DFT results

Mg<sub>4</sub>Ga<sub>2</sub>N in No. 141, neutral Mg vacancy (9-fold site), 28-atom cell by rev-vdW-DF2 -> density of electronic states g(E) within roughly 0.4 eV on either side of the Fermi level 0.261 states/eV per atom